- Mo2TiTe6 (space group C2/m): a learned potential, harmonic, on a structure that the potential relaxed and DFT didn't frequency of the softest zone-centre optic mode with a machine-learning interatomic potential (negative when imaginary) -58 1/cm, highest zone-centre mode wavenumber from an ML force field neglecting LO/TO splitting 276 1/cm, lowest cell-doubling zone-boundary phonon frequency (MLIP, imaginary modes shown as negative) -59 1/cm, MLIP minimum phonon frequency ω_min (negative if imaginary, otherwise 0) -59 1/cm, highest phonon frequency from a machine-learned interatomic potential 277 1/cm
- Cu4Nb7Hf3 (space group P4/mmm): r2SCAN enthalpy of formation -0.07 eV per atom
- RhCrF6 (space group R32): r2SCAN+U mass per unit volume 4.80 g/cm³, energy relative to competing phases 9 meV/atom
- Mg2NbO2F3 (space group Pmn21): r2SCAN, for its lowest face γs 0.59 J m-2
- Bi8SiF6 (space group P422): HSE06 calculated Eg 0.79 eV
- AuSbTe (space group C2/m), (111) surface: r2SCAN+rVV10 surface formation energy 0.45 J m-2
- Ga2Er7Si6 (space group Immm), wavelength: 633, thickness: 10: r2SCAN+rVV10 CIELAB b* -1, CIELAB chroma 3, solar absorptance αs (flat surface) 52 %, T_vis (daylight, 10 nm thick film) 27 %, energy width of the hyperbolic regime 0.00 eV, difference in %R between polarizations (λ = 633 nm) 3 points
- Zr9Mg3C2N10 (space group P-3m1): r2SCAN, from the optical spectrum Drude plasma frequency 4.78 eV